When a neutral vacant Ga site (site 4 of 5) in Ga5Al2Sb7 (R3m) (42-atom supercell) is calculated with r2SCAN+rVV10, the calculated energy of the lowest unoccupied state relative to the highest occupied state is 0.000 eV.
We ran DFT-HSE06 on Mo substituting for Cu in Cu2HgSnTe4 (I-42m) (1 in 8) and found that its calculated energy of the lowest unoccupied state relative to the highest occupied state is 0.000 eV.
When a sheet of ZrTi3Te8 is calculated with DFT-r2SCAN, the calculated energy of the lowest unoccupied state relative to the highest occupied state is 0.000 eV.
We ran DFT-HSE06 on CuSiF6 (P-1) and found that its calculated energy of the lowest unoccupied state relative to the highest occupied state is 4.806 eV and its largest atomic spin magnetic moment is 0.866 μB.
We ran DFT-PBEsol on LiSc2BiO6 (R3) and found that its calculated energy of the lowest unoccupied state relative to the highest occupied state is 1.986 eV.
We ran rVV10 on substitutional As on the S site (site 3 of 3) in ZrSn2S3Se3 (P3m1) (1 out of 12) and found that its calculated energy of the lowest unoccupied state relative to the highest occupied state is 0.000 eV.
We ran DFT-HSE06 on a neutral vacant Sb site in K2ScSbTe4 (P2/m) (32-atom supercell) (remark: doubtful: a missing or small moment may come from starting with too little spin, or none) and found that its calculated energy of the lowest unoccupied state relative to the highest occupied state is 0.000 eV.
When ordered Cd0.25Hg0.5Zn0.25Te (P-42m) is calculated with DFT-PBEsol, the calculated energy of the lowest unoccupied state relative to the highest occupied state is 0.000 eV.
When substitutional Sb on the Te site in a sheet of ordered Hf0.5Zr0.5STe (25% Sb doping) is calculated with DFT-HSE06, the calculated energy of the lowest unoccupied state relative to the highest occupied state is 0.000 eV.
When Y3In3TiS8 (R-3m) is calculated with AM05, the calculated energy of the lowest unoccupied state relative to the highest occupied state is 0.082 eV.
When substitutional Se on the As site (site 2 of 2) in In7As2Sb5 (P1) (1 out of 4) is calculated with PBEsol+D3(BJ), the calculated energy of the lowest unoccupied state relative to the highest occupied state is 0.000 eV.
We ran CAM-B3LYP on a neutral vacant Pb site in K4PbF6 (R-3c) (44-atom supercell) and found that its calculated energy of the lowest unoccupied state relative to the highest occupied state is 5.208 eV.
We ran vdW-DF-cx on Ti2HgCl4 (C2/m) and found that its calculated energy of the lowest unoccupied state relative to the highest occupied state is 0.062 eV.
When substitutional I on the Te site (next to 2 Bi, 3 In and 1 Sb) in In2BiSbTe4 (P2/m) (1 out of 16) is calculated with DFT-HSE06, the calculated energy of the lowest unoccupied state relative to the highest occupied state is 0.000 eV.
We ran DD-r2SCANH on substitutional Sb on the Si site (site 1 of 4) in SiO2 (P1) (1 out of 16) and found that its calculated energy of the lowest unoccupied state relative to the highest occupied state is 5.579 eV, its cell spin magnetic moment is 1 μB and its largest atomic spin magnetic moment is 0.372 μB.
When Ru substituting for Ag in AgAlS2 (P3m1) (1 in 9) is calculated with DFT-HSE06, the calculated energy of the lowest unoccupied state relative to the highest occupied state is 1.872 eV, the cell spin magnetic moment is 3 μB and the largest atomic spin magnetic moment is 2.188 μB.
When Sc substituting for Hf (site 3 of 4) in Hf4SSe3Te4 (Pm) (1 in 8) is calculated with r2SCAN+D3(BJ), the calculated energy of the lowest unoccupied state relative to the highest occupied state is 0.000 eV.
When Sb substituting for Cd (site 3 of 3) in Cd4STe3 (Pmn21) (1 in 16) is calculated with LC-ωPBE, the calculated energy of the lowest unoccupied state relative to the highest occupied state is 5.542 eV, the cell spin magnetic moment is 1 μB and the largest atomic spin magnetic moment is 0.537 μB.
When substitutional S on the O site (4-fold site) in perovskite YTiO3 (1 out of 24) is calculated with HSE12s, the calculated energy of the lowest unoccupied state relative to the highest occupied state is 2.817 eV, the cell spin magnetic moment is 8 μB and the largest atomic spin magnetic moment is 0.754 μB.
When ordered Ga0.75Al0.25P0.625Sb0.375 (R3m) is calculated with DFT (LDA), the calculated energy of the lowest unoccupied state relative to the highest occupied state is 0.000 eV.
We ran DFT-PBEsol on S substituting for O in Ag3CuO2 (R-3m) (1 in 8) and found that its calculated energy of the lowest unoccupied state relative to the highest occupied state is 0.170 eV and its calculated largest energy gap near the Fermi level is 0.203 eV.
When substitutional Hg on the In site in Ba2In2O5 (P4/mmm) (1 out of 8) is calculated with DFT-r2SCAN, the calculated energy of the lowest unoccupied state relative to the highest occupied state is 0.000 eV.
We ran CAM-B3LYP on a neutral vacant Po site in Rb2PoBr6 (I4/m) (36-atom supercell) and found that its calculated energy of the lowest unoccupied state relative to the highest occupied state is 2.394 eV, its cell spin magnetic moment is 4 μB and its largest atomic spin magnetic moment is 0.609 μB.
We ran optB88-vdW on a neutral Ge vacancy (site 2 of 5) in Ge11Si (P31m) (72-atom cell) and found that its calculated energy of the lowest unoccupied state relative to the highest occupied state is 0.000 eV.
When Au substituting for Mg in Mg2GaSbN4 (Pmn21) (1 in 8) is calculated with DFT-HSE06, the calculated energy of the lowest unoccupied state relative to the highest occupied state is 1.143 eV, the cell spin magnetic moment is 1 μB and the largest atomic spin magnetic moment is 0.312 μB.
We ran DSH on substitutional Te on the Br site (next to 2 Be) in CsBeBr3 (Cmc2_1) (1 out of 18) and found that its calculated energy of the lowest unoccupied state relative to the highest occupied state is 3.429 eV, its cell spin magnetic moment is 1 μB and its largest atomic spin magnetic moment is 0.622 μB.
When Nb4AsP3 (Pc) is calculated with DFT-HSE06 (remark: doubtful), the calculated energy of the lowest unoccupied state relative to the highest occupied state is 0.289 eV.
We ran DFT-HSE06 on substitutional Si on the O site (next to 1 Mg and 3 Nb) in Mg3Nb6O11 (P-3m1) (1 out of 22) and found that its calculated energy of the lowest unoccupied state relative to the highest occupied state is 0.000 eV.
We ran r2SCAN+SOC on substitutional Ni on the Pt site in PtCuPS2 (Cmc2_1) (1 out of 6) and found that its calculated energy of the lowest unoccupied state relative to the highest occupied state is 0.000 eV.
We ran DFT-HSE06 on substitutional Ti on the Hf site (site 1 of 3) in Hf5RuZn4 (P4/mmm) (1 out of 20) and found that its calculated energy of the lowest unoccupied state relative to the highest occupied state is 0.000 eV.
When substitutional Pd on the Ta site in Ba2BiTaO6 (R-3) (1 out of 4) is calculated with optB88-vdW, the calculated energy of the lowest unoccupied state relative to the highest occupied state is 0.000 eV.
We ran DFT-HSE06 on a neutral Zr vacancy in ZrSnPtS6 (Cm) (36-atom cell) and found that its calculated energy of the lowest unoccupied state relative to the highest occupied state is 0.979 eV, its cell spin magnetic moment is 0.000 μB and its largest atomic spin magnetic moment is 0.497 μB.